DFT results

adsorbed SiBrN(CH3)2 on Si-terminated NbSi2(10-12)
functional: RPBE//rev-vdW-DF2
remark: the same calculation in rev-vdW-DF2 missed its lab check
formation energy with gas-phase CH4, NH3, SiH4, HBr and H2 molecules as reference: 0.95 eV